Simulation summary

diamond cubic Si, Bi–vacancy pair (VSi–BiSi), charge +1, spin 1, about Cs symmetry, nucleus: Si with 4 Si at 2.35 to 2.36 Å, 3.82 Å from the atom with the most spin, mean of 4 alike | PBEsol on HSE06 geometries (remark: the ground state is unsure; not a gapped ground state in this method; the isotropic part lacks core polarization) | isotropic ²⁹Si hyperfine coupling a -7.98 MHz | axial ²⁹Si hyperfine coupling b (A∥ = a + 2b) -1.67 MHz
3C-SiC (F-43m), Au on Si's site, 3C polytype, charge 0, spin 3/2, about Td symmetry, nucleus: Si with 4 C at 1.85 to 1.89 Å, 3.12 Å from the atom with the most spin, mean of 12 alike | DD-PBE0 on HSE06 geometries (remark: the isotropic part lacks core polarization) | isotropic ²⁹Si hyperfine coupling a 3.28 MHz | axial ²⁹Si hyperfine coupling b (A∥ = a + 2b) -0.27 MHz
β-N4Si3, Nb replacing Si (NbSi), charge -1, spin 1, about Cs symmetry, nucleus: Si with 4 N at 1.67 to 1.78 Å, 2.84 Å from the atom with the most spin | DD-PBE0 on HSE06 geometries (remark: the isotropic part lacks core polarization) | isotropic ²⁹Si hyperfine coupling a -17.4 MHz | axial ²⁹Si hyperfine coupling b (A∥ = a + 2b) -0.43 MHz